Simulation summary

Q: What does r2SCAN+D3(BJ) give for GaAlNP (Pmm2) (+2% biaxial strain in the (001) plane)?
A: The mean atomic volume is 15.2 A^3/atom.

Task: estimate the PBE result for Ti2TaNbRu4 (P4/mmm) (-1% uniaxial strain along [110]).
Answer: mean atomic volume 15.3 A^3/atom